At the r2SCAN meta-GGA level, Tm6Cu16Al7 [Fm-3m, no. 225] shows a share of the positive part of the expansion at 300 K that modes with a negative Grüneisen parameter cancel, by r2SCAN of 0.00 %, a mean linear thermal expansion at 300 K in the full quasi-harmonic approximation by r2SCAN of 14.3 10⁻⁶/K and an estimated high-temperature thermal pressure coefficient by r2SCAN of 4.47 MPa/K.
According to r2SCAN meta-GGA, the (01-18) surface of Rh4Cu [R-3m] has a work function of 4.88 eV.
At the r2SCAN meta-GGA level, the (111) surface of RbCu3Se2 [C2/m] shows an ionization energy of 3.69 eV.
At the HSE06 hybrid DFT level, Y3MoO6 [R-3] (remark: without scattering by spins) shows a lattice thermal conductivity along a at 300 K by the Boltzmann equation in HSE06 of 15.26 W/(m K), a lattice thermal conductivity along b at 300 K by the Boltzmann equation in HSE06 of 15.26 W/(m K), a lattice thermal conductivity along c at 300 K by the Boltzmann equation in HSE06 of 12.72 W/(m K), a mean lattice thermal conductivity with one isotope of each element at 300 K by the Boltzmann equation in HSE06 of 14.50 W/(m K) and a lattice thermal conductivity in its best direction at 300 K by the Boltzmann equation in HSE06 of 15.26 W/(m K).
According to r²SCAN, from the optical spectrum, MgZr4N5 [C2/m, no. 12] has a plasma energy of the free electrons of 5.56 eV.
At the derived from AMSET without the carriers' screening of phonons (r²SCAN's bands fitted to HSE06's, with spin-orbit coupling), and from the phonons' Boltzmann equation (r²SCAN+rVV10) level, MgSnP2 [I-42d, no. 122] shows a peak figure of merit with electrons at 900 K for the lattice scaled from 300 K of 0.488.
According to r2SCAN meta-GGA, Ba4SI3 [P2/c, no. 13] has a spin polarisation of the current, negative for the minority spin of 0.00 %, a lowest plasma frequency of any direction of 1.93 eV, a highest plasma frequency of any direction of 2.64 eV, a resistivity times mean free path of 42.0 10⁻¹⁶ Ω m², a resistivity times mean free path, along the best axis of 32.9 10⁻¹⁶ Ω m² and a resistivity times mean free path, along the worst axis of 53.1 10⁻¹⁶ Ω m².
According to r2SCAN meta-GGA, Zr3ON [C2/m] has a bulk modulus of 186 GPa.
According to HSE06 hybrid DFT, Ag2BeSnSe4 [I-4, no. 82] (temperature: 300) has a lattice thermal conductivity in its best direction at 300 K by the Boltzmann equation in HSE06 of 1.34 W/(m K), a mean lattice thermal conductivity with one isotope of each element at 300 K by the Boltzmann equation in HSE06 of 1.30 W/(m K), a share of the heat-carrying phonons' scattering that is by four-phonon collisions at 300 K by the Boltzmann equation in HSE06 of 26.7 %, a free path beyond which half of the heat is carried at 300 K by the Boltzmann equation in HSE06 of 49.5 nm, a lattice thermal conductivity along a at 300 K by the Boltzmann equation in HSE06 of 1.34 W/(m K) and a lattice thermal conductivity along b at 300 K by the Boltzmann equation in HSE06 of 1.34 W/(m K).
According to r2SCAN meta-GGA, CrB-type ScSi has a volume of 18.1 Å³ per atom.
At the Boltzmann equation in r²SCAN, with Ge's mass set to 28.1 level, Mg2GeO4 [Fd-3m, no. 227] (temperature: 300, mass of: Ge, mass: 28.1) shows a share of the lattice thermal conductivity that is tunnelling between modes at 300 K by the Boltzmann equation in r2SCAN, with one element's mass changed of 2.24 %, a share of the heat-carrying phonons' scattering that is by four-phonon collisions at 300 K by the Boltzmann equation in r2SCAN, with one element's mass changed of 3.7 %, a free path beyond which half of the heat is carried at 300 K by the Boltzmann equation in r2SCAN, with one element's mass changed of 77.0 nm, a lattice thermal conductivity along a at 300 K by the Boltzmann equation in r2SCAN, with one element's mass changed of 42.43 W/(m K), a lattice thermal conductivity along b at 300 K by the Boltzmann equation in r2SCAN, with one element's mass changed of 42.43 W/(m K) and a lattice thermal conductivity along c at 300 K by the Boltzmann equation in r2SCAN, with one element's mass changed of 42.43 W/(m K).
At the r2SCAN meta-GGA level, LiHf3Si3 [C2/m, no. 12] shows a formation energy of -0.68 eV per atom.
According to r2SCAN meta-GGA, Bi12O16(AsO4) [I23, no. 197] has a formation energy of -1.30 eV per atom.
According to DFT-LDA, the (20-1) surface of Y4Mg3Ir2 [P2/m] has a surface energy of 0.92 J/m².
According to r²SCAN+rVV10, PbY5Te4 [Immm] has a density of 6.57 g/cm³, a cohesive energy of 4.92 eV/atom and a states at Fermi level of 0.432 per eV per atom.
According to r²SCAN+rVV10, a Rb2S3(112) slab [Cmc2_1, no. 36] has a surface energy of 0.32 J/m².
At the r2SCAN meta-GGA level, a cubic KNbO3(211) slab shows a surface energy of 0.84 J/m².
According to r2SCAN meta-GGA, V2Fe3Si [I4_1/amd, no. 141] has a formation energy of -0.21 eV per atom.
According to r2SCAN meta-GGA, ScNiCu [Cmcm, no. 63] has a calculated band gap of 0.00 eV.
According to r2SCAN meta-GGA, a LaEr2Si4(100) slab [Immm, no. 71] has a surface energy of 1.08 J/m².
According to r2SCAN meta-GGA, SrAl9ZrO15(BO3) [P6_3/m, no. 176] has a lattice thermal conductivity along a at 300 K by the Boltzmann equation in r2SCAN of 6.34 W/(m K), a lattice thermal conductivity along b at 300 K by the Boltzmann equation in r2SCAN of 6.34 W/(m K), a lattice thermal conductivity along c at 300 K by the Boltzmann equation in r2SCAN of 8.55 W/(m K), a free path beyond which half of the heat is carried at 300 K by the Boltzmann equation in r2SCAN of 37.3 nm, a mean lattice thermal conductivity with one isotope of each element at 300 K by the Boltzmann equation in r2SCAN of 7.22 W/(m K) and a share of the heat-carrying phonons' scattering that is by four-phonon collisions at 300 K by the Boltzmann equation in r2SCAN of 3.6 %.
At the G0W0 from r²SCAN, before the exciton level, Sr4As2O [I4/mmm] shows a calculated band gap by G0W0, before the exciton of 2.42 eV.
According to r2SCAN meta-GGA, TlCuMnS2 [I-4m2, no. 119] has a density of 6.24 g/cm³, an energy above competing phases of -13 meV/atom and a cohesive energy of 3.70 eV/atom.
At the r2SCAN meta-GGA level, the (121) surface of BaMg5Al2 [Immm] shows a work function of 3.56 eV.
At the Boltzmann equation in r²SCAN+rVV10 level, Na3VOS3 [Pnma, no. 62] shows a share of the lattice thermal conductivity that is tunnelling between modes at 300 K by the Boltzmann equation in r2SCAN of 18.09 %, a ratio of the best direction's lattice thermal conductivity to the worst's at 300 K by the Boltzmann equation in r2SCAN of 1.79, a lattice thermal conductivity in its worst direction at 300 K by the Boltzmann equation in r2SCAN of 1.12 W/(m K), a mean width of the phonons, as a share of their frequency, at 300 K by the Boltzmann equation in r2SCAN of 5.25 % and a mean lattice thermal conductivity in r2SCAN with dispersion forces at 300 K of 1.6 W/(m K).
According to r²SCAN+rVV10, RbLiZnS2 [I-4m2, no. 119] has a formation energy of -1.33 eV per atom.
At the AMSET without the carriers' screening of phonons (r²SCAN's bands fitted to HSE06's, with spin-orbit coupling) level, Ca3PN [Pm-3m, no. 221] shows a mobility of holes at 600 K by AMSET of 15 cm²/(V s), a peak power factor with holes at 600 K by AMSET of 6.6 μW/(cm K²), a Seebeck coefficient with 10¹⁹ holes per cm³ at 600 K by AMSET of 343 μV/K, a peak figure of merit with holes at 600 K for an assumed lattice of 0.30, a mobility of holes at 600 K by AMSET along the second-best axis of 15 cm²/(V s) and a rate at which polar phonons scatter holes in the pure crystal at 600 K of 232.5 per ps.
According to r²SCAN+rVV10, FeNbTe3 [P21/m] (remark: without scattering by spins) has a lattice thermal conductivity along a at 300 K by the Boltzmann equation in r2SCAN of 1.61 W/(m K), a lattice thermal conductivity along b at 300 K by the Boltzmann equation in r2SCAN of 7.46 W/(m K), a lattice thermal conductivity along c at 300 K by the Boltzmann equation in r2SCAN of 4.47 W/(m K), a mean lattice thermal conductivity with one isotope of each element at 300 K by the Boltzmann equation in r2SCAN of 4.37 W/(m K) and a lattice thermal conductivity in r2SCAN with dispersion forces at 300 K in the best direction of 7.5 W/(m K).
According to HSE06 hybrid DFT, BaMnTe2 [Pnma, no. 62] has a calculated band gap of 2.17 eV.
According to r2SCAN meta-GGA, a Zr3Co2In3(11-21) slab [P-62m, no. 189] has a surface energy of 1.60 J/m².
At the HSE06+D3 level, (CH3NH3)2ZnBr4 [Cmce, no. 64] shows a magnetic moment of 0.00 μB per atom.
At the DFT (PBEsol) level, In2Ga [I4/mcm, no. 140] shows a logarithmic mean energy of the phonons that couple of 5.8 meV, a London penetration depth without defects of 32 nm, a coherence length without defects of 192 nm, a spread of the superconducting gap over the Fermi surface of 22 % and a product of λ and the phonons' mean square energy of 75 meV².